## Tb2FeGa6 (space group No. 225)
r²SCAN results
volume: 18 Å³ per atom

## MnFe2O4 (space group No. 74)
r2SCAN+U results
net magnetic moment μ: 0.7 Bohr magnetons per atom
expt.: MnFe2O4 (spinel, Fd-3m): saturation moment per atom 0.693 μB

## Mn3Al2B2 (space group No. 65), double counting: fixed, kelvin: 600
r2SCAN+DMFT at 600 K with a fixed double counting, paramagnetic results
band gap of the paramagnetic state from DMFT: 0.0 eV
largest instantaneous local magnetic moment along one axis from DMFT: 2.40 μB

## Cu3GeTe4 (space group No. 121)
r2SCAN+rVV10 results
elastic shear modulus: 21.3 GPa
modulus of elasticity in tension: 57.2 GPa